Computed values

| crystal | space group | theory | hole effective mass mh* harmonically averaged over directions [m_0] |
|---|---|---|---|
| orthorhombic HfTi3N4Cl4 | Cmm2 | DFT-r2SCAN | 0.396 |